1. α-Ti (space group P63/mmc), Mn on Ti's site: RPBE (remark: the same calculation in PBEsol missed its lab check) lowest principal value of the force dipole tensor (positive when it dilates the crystal) -2.7 eV, intermediate eigenvalue of the elastic dipole tensor (positive for lattice expansion) -2.7 eV, maximum eigenvalue of the elastic dipole tensor Pij (positive = expansive) -2.6 eV
2. NbNiAs2 (space group Pnma), r2SCAN structure, axes b < a < c: r2SCAN + Boltzmann transport with a constant mean free path (remark: this method missed its lab check; the bands' parts of the mean Hall coefficient nearly cancel, so unequal scattering could change even its sign) Hall carrier density at 295 K from the absolute value of the average Hall coefficient 2.39 ×10²² cm⁻³, μH(295 K) per nm of mean free path 1.06 cm² V⁻¹ s⁻¹
3. cleavage of adsorbed CH3NH2 into adsorbed CH2NH2 and one H adatom on the Si-terminated (021) face of TiSi2 in the C49 structure (lattice constants ordered a < c < b): r2SCAN+rVV10//rev-vdW-DF2 (remark: the same calculation in rev-vdW-DF2 missed its lab check) reaction barrier measured from the adsorbed reactant 1.20 eV, Ea,app (from the gas-phase reactant) 0.08 eV
4. amorphous InGaZnO4, In atom (bonded to 6 O; 3.19 Å from the defect) at an O vacancy (charge 0; the missing O was bonded to 1 In and 3 Zn; nearest metals In at 1.6 Å, Zn at 1.8 Å, Zn at 2.2 Å, Zn at 2.6 Å and In at 3.2 Å): HSE06 on r2SCAN geometries (remark: such values missed their lab check, which had only other elements; a learned potential made the glass) ¹¹⁵In C_Q -212 MHz